Simulation summary

* 4H-CSi, Al dopant on a Si site adjacent to interstitial H, Si(k) site, total magnetization 1 μ_B (q = -1) and 0 μ_B (q = -2): DD-r2SCAN (remark: one charge is never the lowest (negative U); the pair isn't bound at some charges) (-/2-) charge transition level above the VBM 1.75 eV, (-/2-) charge transition level below the CBM 1.75 eV
* alpha-Ge, B–vacancy pair, spin state with total moment 0 μB for defect charge -1 and 1 μB for defect charge -2: HSE06 (remark: the spin is unsure; the pair isn't bound at some charges; depends on the cell's size) (-/2-) charge transition level above the VBM 0.42 eV, (-/2-) charge transition level below the CBM 0.37 eV
* CN₄Si₂ in Aea2, no. 41, Mo dopant on a C site: G0W0 from r2SCAN + r2SCAN relaxation energies (remark: less sure for a partly filled d or f shell; an unsure finite-size correction; the carriers may be the host's own; a charge may not be stable; the host's gap may be too narrow; not converged with the cell's size; not checked against measurements) (2-/3-) charge transition level above the VBM 5.63 eV
* CaF2 in Fm-3m, La on Ca's site next to a vacancy of Ca, in its lowest form at each charge: HSE06 (remark: not checked against measurements) (0/-) charge transition level above the VBM 1.44 eV, pressure derivative of the (0/-1) level position above the valence-band maximum 33 meV/GPa, pressure derivative of the (0/-1) level depth below the conduction-band minimum 43 meV/GPa
* rhombohedral BaO₃Ti, Sc dopant on a Ti site: HSE06 (remark: less sure for a partly filled d or f shell; the host's gap is unsure; not checked against measurements) (+/-) charge transition level above the VBM 0.71 eV, (+/-) charge transition level below the CBM 3.44 eV
* c-In₂O₃, N dopant on an O site adjacent to interstitial H, total spin moment of 1 μB in the +1 charge state and 0 μB in the 0 charge state, with a metastable structure in the +1 charge state: DD-r2SCAN (remark: one charge is never the lowest (negative U)) (+/0) charge transition level above the VBM 1.32 eV, (+/0) charge transition level below the CBM 2.20 eV
* diamond cubic Si in Fd-3m, no. 227, Sn at a substitutional site adjacent to interstitial N, total spin moment of 1 μB in the 0 charge state and 0 μB in the -1 charge state, with a metastable structure in the 0 charge state: HISS (remark: this method missed its lab check) (0/-) charge transition level above the VBM 1.35 eV, (0/-) charge transition level below the CBM 0.07 eV
* ordered Ga₀.₁₂₅Al₀.₈₇₅N in Cm, no. 8, Ir dopant on a Ga site, alloy with ordered site occupancies: DD-RSH-CAM (remark: spin-orbit coupling matters here, and is left out; less sure for a partly filled d or f shell) (-/2-) charge transition level above the VBM 5.01 eV, (-/2-) charge transition level below the CBM 0.98 eV, (2-/3-) charge transition level above the VBM 5.62 eV, (2-/3-) charge transition level below the CBM 0.36 eV
* zincblende CdTe in F-43m, no. 216, Nb dopant on a Cd site, spin state with total moment 1 μB for defect charge +2 and 2 μB for defect charge +1: HSE06 (2+/+) charge transition level above the VBM 0.11 eV, (2+/+) charge transition level below the CBM 1.41 eV
* beta-N₄Si₃ in P6₃/m, no. 176, Si-on-N antisite defect adjacent to interstitial H, N site with 3 Si ligands, mean bond length 1.74 Å, net spin moment 0 μB when the charge is +2 and 1 μB when it is +1, metastable geometry at charge +2: HSE06 (remark: one charge is never the lowest (negative U); the pair isn't bound at some charges) (2+/+) charge transition level above the VBM 1.51 eV, (2+/+) charge transition level below the CBM 4.25 eV
* ordered Mg₀.₅Zn₀.₅Se in P-4m2, no. 115, Sn dopant on a Mg site, alloy with ordered site occupancies: r2SCAN+rVV10 with HSE06 band edges (remark: the host's gap may be too narrow) (2+/+) charge transition level above the VBM 1.37 eV, (2+/+) charge transition level below the CBM 1.57 eV, (+/0) charge transition level above the VBM 1.78 eV, (+/0) charge transition level below the CBM 1.16 eV
* beta-Ga₂O₃, Zr dopant on a Ga site adjacent to an O self-interstitial, ground-state structure at each charge state q: DD-r2SCAN (remark: the pair may not be bound; not checked against measurements) (2+/+) charge transition level above the VBM 1.51 eV, pressure derivative of the (+2/+1) level position above the valence-band maximum -5 meV/GPa, pressure derivative of the (+2/+1) level depth below the conduction-band minimum 50 meV/GPa
* F_Se point defect in unsupported puckered 2D SnSe: r2SCAN+rVV10 (remark: an unsure charge correction; such values missed their lab check) (-/2-) charge transition level above the VBM 1.55 eV, (-/2-) charge transition level below the CBM -0.16 eV, (-1/-2) charge transition level relative to the vacuum level -3.10 eV
* corundum (Al₂O₃), F dopant on an O site adjacent to a Zr dopant on an Al site, ground-state structure at each charge state q: HSE06 (remark: the spin is unsure; not checked against measurements) (0/-) charge transition level above the VBM 6.66 eV, pressure derivative of the (0/-1) level position above the valence-band maximum -4 meV/GPa, pressure derivative of the (0/-1) level depth below the conduction-band minimum 55 meV/GPa
* ZrSiO4 in I41/amd, P on O's site: r2SCAN with HSE06 band edges (remark: the host's gap may be too narrow; this method missed its lab check) (+/0) charge transition level above the VBM 3.33 eV, (+/0) charge transition level below the CBM 3.12 eV, (0/-) charge transition level above the VBM 3.91 eV, (0/-) charge transition level below the CBM 2.54 eV
* wurtzite GaN in P6₃mc, no. 186, B dopant on a Ga site adjacent to a Sc dopant on a Ga site, ground-state structure at each charge state q: r2SCAN (remark: one charge would lose its carrier to a band; not checked against measurements) (+/0) charge transition level above the VBM -0.02 eV, pressure derivative of the (+1/0) level position above the valence-band maximum -43 meV/GPa, pressure derivative of the (+1/0) level depth below the conduction-band minimum 79 meV/GPa